Computed values

We ran hybrid DFT (HSE06) on F on O's site in a stack of amorphous HfO2 and amorphous SiO2 between TiN(001) electrodes with 1.7 more O per nm² (2.1 Å from the electrode's outer plane at interface 2 (with the amorphous SiO2), at a site bonded to 1 Si + 1 Ti, 8.6×10¹³ per cm²) (remark: one site in one model; only its sign was checked against measurements) and found that its change in the barrier to electrons at the gate electrode (positive when the effective work function goes up) is -0.28 eV.

We ran DFT-PBEsol on the Y-for-Hf substitution in a metal-insulator-metal structure (TiN(111) electrodes, orthorhombic Hf₀.₅Zr₀.₅O₂, 5.6 excess O per nm²) (2.9 Å from the electrode's outer plane at interface 1, at a site bonded to 7 O, 6.3×10¹³ per cm²) (remark: one site in one model; the oxide holds a little charge at the Fermi level; only its sign was checked against measurements) and found that its change in the barrier to electrons at the gate electrode (positive when the effective work function goes up) is 0.08 eV.

We ran LAK on the O vacancy in Ti₃AlC(001)/a-HfO₂/Ti₃AlC(001) (3.6 Å from the electrode's outer plane at interface 2, in the amorphous HfO2, at a site bonded to 3 Hf, 7.2×10¹³ per cm²) (remark: one site in one model; only its sign was checked against measurements) and found that its change in the barrier to electrons at the gate electrode (positive when the effective work function goes up) is -0.06 eV.

We ran DFT (r2SCAN) on single missing O atom in a stack of amorphous HfO₂ between two TiN(111) electrodes with 5.2 further O atoms per nm² (3.6 Å from the electrode's outer plane at interface 1, in the amorphous HfO2, at a site bonded to 4 Hf, 8.6×10¹³ per cm²) (remark: one site in one model; includes a wider rearrangement of the stack; only its sign was checked against measurements) and found that its change in the barrier to electrons at the gate electrode (positive when the effective work function goes up) is -0.05 eV.

When interstitial H in a stack of monoclinic HfO2(010) between Mo(110) electrodes with 5.6 more O per nm² (1.6 Å from the electrode's outer plane at interface 1, 9.4×10¹³ per cm²) is calculated with DFT-PBEsol (remark: one site in one model; only its sign was checked against measurements), the change in the barrier to electrons at the gate electrode (positive when the effective work function goes up) is 0.12 eV.

When interstitial O in a Pt(111)/m-HfO₂(010)/Pt(111) stack (2.9 Å inside the electrode from interface 1, 9.4×10¹³ per cm²) is calculated with LAK (remark: one site in one model; run without spin; only its sign was checked against measurements), the change in the barrier to electrons at the gate electrode (positive when the effective work function goes up) is 0.03 eV.

When interstitial O in a W(110)/m-HfO₂(010)/W(110) stack (1.7 Å from the electrode's outer plane at interface 1, 9.4×10¹³ per cm²) is calculated with DFT-PBEsol (remark: one site in one model; only its sign was checked against measurements), the change in the barrier to electrons at the gate electrode (positive when the effective work function goes up) is 0.07 eV.

We ran DFT-PBEsol on substitutional O_N in the a-ZrO₂-based stack between TiN(001) electrodes, O excess 5.2 nm⁻² (4.3 Å inside the electrode from interface 1, at a site bonded to 6 Ti, 8.6×10¹³ per cm²) (remark: one site in one model; only its sign was checked against measurements) and found that its change in the barrier to electrons at the gate electrode (positive when the effective work function goes up) is -0.01 eV.

We ran LAK on interstitial H in a stack of orthorhombic Hf0.5Zr0.5O2 between W(001) electrodes with 6.0 more O per nm² (0.9 Å from the electrode's outer plane at interface 2, 7.5×10¹³ per cm²) (remark: one site in one model; only its sign was checked against measurements) and found that its change in the barrier to electrons at the gate electrode (positive when the effective work function goes up) is 0.11 eV.

We ran hybrid DFT (HSE06) on interstitial N in an Mo(110)-electroded amorphous SiO₂ stack with an areal O excess of 1.8 nm⁻² (in the electrode's outer plane at interface 1, 8.9×10¹³ per cm²) (remark: one site in one model; includes a wider rearrangement of the stack; only its sign was checked against measurements) and found that its change in the barrier to electrons at the gate electrode (positive when the effective work function goes up) is -0.13 eV.

When an O vacancy in a stack of amorphous Al2O3 between Mo(110) electrodes (3.3 Å from the electrode's outer plane at interface 2, in the amorphous Al2O3, at a site bonded to 3 Al, 8.9×10¹³ per cm²) is calculated with DFT (r2SCAN) (remark: one site in one model; includes a wider rearrangement of the stack; another form of the defect shifts it differently; only its sign was checked against measurements), the change in the barrier to electrons at the gate electrode (positive when the effective work function goes up) is -0.60 eV.

When the N vacancy in TaN(001)/a-HfO₂/TaN(001) (in the electrode's outer plane at interface 1, at a site bonded to 1 Hf + 5 Ta, 8.0×10¹³ per cm²) is calculated with hybrid DFT (HSE06) (remark: one site in one model; only its sign was checked against measurements), the change in the barrier to electrons at the gate electrode (positive when the effective work function goes up) is -0.19 eV.